First-principles data

tetragonal VGaMg2P4 in No. 82 was studied in r²SCAN, where its a equals 5.730 Å, its lattice constant c equals 10.74 Å, its theoretical density equals 2.761 g/cm3, its mean nearest-neighbour distance equals 2.348 Å, its minimum first-shell distance around Mg equals 2.558 Å and its d_max from Mg to its first coordination shell equals 2.565 Å. Within PBE+D3(BJ), BiSbTe3 in C2/m is found to have an a of 15.30 Å, a lattice constant b of 4.272 Å, a lattice constant c of 9.700 Å, a theoretical density of 7.497 g/cm3, a mean nearest-neighbour distance of 2.934 Å and a lattice angle β of the conventional cell of 94.31 deg. trigonal ordered Si0.5Ge0.5 in No. 156 was studied in r²SCAN, where its a equals 3.905 Å, its lattice constant c equals 12.90 Å, its theoretical density equals 3.925 g/cm3 and its mean nearest-neighbour distance equals 2.388 Å. rhombohedral SbFeAl2O6 in No. 146 was studied in PBE+U, where its a equals 5.150 Å and its lattice constant c equals 13.91 Å. Within GGA-PBEsol, cubic TiNi4GeO8 in No. 216 (+1.5% biaxial strain in the (111) plane) is found to have an a of 8.275 Å, a theoretical density of 5.668 g/cm3, a mean nearest-neighbour distance of 1.884 Å, a minimum first-shell distance around Ge of 1.806 Å, a d_max from Ge to its first coordination shell of 1.814 Å and an εzz (z normal to the (111) plane) of -1.558 %. tetragonal ZnCd2N2 in No. 139 (+1.5% uniaxial strain along [110]) was studied in GGA-PBEsol, where its a equals 3.387 Å, its lattice constant c equals 12.67 Å, its theoretical density equals 7.274 g/cm3, its mean nearest-neighbour distance equals 2.055 Å, its minimum first-shell distance around Zn equals 1.838 Å and its d_max from Zn to its first coordination shell equals 1.838 Å. orthorhombic NiZrSi2 in No. 31 was studied in GGA-PBEsol, where its a equals 3.845 Å, its lattice constant b equals 5.638 Å, its lattice constant c equals 5.180 Å, its theoretical density equals 6.095 g/cm3, its mean nearest-neighbour distance equals 2.441 Å and its minimum first-shell distance around Ni equals 2.342 Å. Within GGA-PBE, Hf3NbO8 in Pmm2 (-1.5% uniaxial strain along [001]) is found to have an a of 3.592 Å, a lattice constant b of 7.174 Å, a lattice constant c of 5.121 Å, a theoretical density of 9.519 g/cm3, a mean nearest-neighbour distance of 2.057 Å and a minimum first-shell distance around Nb of 2.037 Å.